| compound | system | method | remark | result |
|---|---|---|---|---|
| amorphous In-Zn oxide (In:Zn = 1:5) | Zn atom (bonded to 4 O; 2.44 Å from the defect) at an O vacancy holding two H (charge +2; as one H on metal and a hydroxyl; the missing O was bonded to 4 Zn; nearest metals Zn at 1.9 Å, Zn at 2.0 Å, Zn at 2.2 Å, Zn at 2.4 Å and Zn at 2.7 Å) | HSE06 on r2SCAN geometries | such values missed their lab check; a learned potential made the glass | ⁶⁷Zn quadrupole coupling C_Q (eQV_zz/h) -30.7 MHz |
| amorphous InGaZnO4 of low density (5.24 g/cm³) | Zn atom (bonded to 4 O; 3.59 Å from the defect) at an O vacancy holding one H (charge -1; as H on metal; the missing O was bonded to 2 In and 1 Zn; nearest metals In at 1.5 Å, In at 1.8 Å, Zn at 2.1 Å, Ga at 3.3 Å and Zn at 3.5 Å) | r2SCAN | such values missed their lab check; a learned potential made the glass; it may ionize in a larger cell; metals trap two of the electrons, and in HSE06 such forms are almost never as stable as charge +1 | ⁶⁷Zn quadrupole coupling C_Q (eQV_zz/h) 24.0 MHz; asymmetry parameter η of the electric field gradient tensor 0.24 |
| amorphous In-Ga-Zn oxide (In:Ga:Zn = 1:1:2) | Zn atom (bonded to 4 O at 1.87 to 2.09 Å), defect-free, quenched sample 7 | r2SCAN | such values missed their lab check; a learned potential made the glass | ⁶⁷Zn quadrupole coupling C_Q (eQV_zz/h) -22.2 MHz; asymmetry parameter η of the electric field gradient tensor 0.64 |
| amorphous oxide of Ga and Zn in the atomic ratio 1:1 | Zn atom (bonded to 4 O; 3.70 Å from the defect) at an O vacancy holding two H (charge +2; as one H on metal and a hydroxyl; the missing O was bonded to 2 Ga and 1 Zn; nearest metals Ga at 1.5 Å, Zn at 2.4 Å, Ga at 2.5 Å, Zn at 3.1 Å and Zn at 3.3 Å) | HSE06 on r2SCAN geometries | such values missed their lab check; a learned potential made the glass; the sign means little, as η is near 1 | ⁶⁷Zn quadrupole coupling C_Q (eQV_zz/h) 20.0 MHz |